DFT results

| compound | symmetry | system | functional | result |
|---|---|---|---|---|
| In2ZrF6 | C2/m, monoclinic | - | r2SCAN+rVV10 and r2SCAN | frequency of the strongest IR mode 464 cm⁻¹; integrated intensity of the strongest infrared absorption band 1060 km/mol; summed IR intensity ΣI_IR 3998 km/mol; highest polar LO phonon frequency 583 cm⁻¹ |
| HgIn4P4S | R3m, rhombohedral | at T = 300 K | r2SCAN+rVV10 | median group speed of heat-carrying modes in the direction of best heat conduction 1.4 km s⁻¹; median heat-carrier lifetime in the most thermally conductive direction 16 ps |